DFT results

According to PBEsol+D3, Al3SbAs2 (space group P3m1) has a volume of 24.5 Å³/atom. According to DFT (PBEsol), TaVN2 (space group P4/mmm) has a lattice constant a of 3.017 Å, a lattice constant c of 4.241 Å, a density of 11.18 g/cm³ and a mean distance to the nearest neighbour of 2.121 Å. According to PBE+U, MnSbPO5 (space group C2/m) has a lattice constant a of 12.13 Å, a lattice constant b of 5.422 Å, a lattice constant c of 6.545 Å and a β of the conventional cell of 110.1 °. At the vdW-DF-C09 level, Fe7CoPdNi5 (space group P4mm) (-0.5% biaxial strain in the (001) plane) shows a net magnetic moment of 1.63 μB/atom. At the CHGNet 0.3.0 (machine-learned potential) level, SiGe5N8 (space group Pm) (+2.4% biaxial strain in the (001) plane, other dimensions held) shows an energy relative to the unstrained cell of 14.76 meV/atom and a mean in-plane stress, positive in tension of 7.546 GPa. According to DFT (PBE), Mn3Fe3O8 (space group R-3m) (remark: not the ground state) has a formation energy of -1.29 eV/atom. At the SCAN level, MoReSe4 (space group P-6m2) (on the lattice of MoReS4) shows a density of states within about 0.2 eV of the Fermi level of 0.406 states/eV per atom. At the rev-vdW-DF2 level, WB4 (space group Immm) (remark: doubtful: it includes the strain energy of another functional's geometry) shows a formation energy of -0.12 eV/atom. According to PET-OMat-S (machine-learned potential), CdVO2Se (space group P4/mmm) has a lowest optical phonon at the zone centre (negative if imaginary) of -165.8 cm⁻¹. At the DFT (LDA) level, CdSn3S4 (space group P4mm) (at 2 GPa) shows a volume of 20.8 Å³/atom. At the PBE+D3(BJ) level, InGa7Se8 (space group P3m1) (+3.6% shear strain between [1-100] and [0001]) shows a hole mass (harmonic mean over directions) of 0.189 m_e, an energy relative to the unstrained cell of 1.020 meV/atom and a shear stress of 0.348 GPa. According to DFT (r2SCAN), AlInGa2O6 (space group R3) has a hole mass (harmonic mean over directions) of 1.698 m_e.